1. Si (silicon), H interstitial paired with the O interstitial (Hᵢ–Oᵢ), charge +1, Cs symmetry, atom: the defect's H, with 2 Si as neighbours: r2SCAN Si–H–Si valence angle 137 °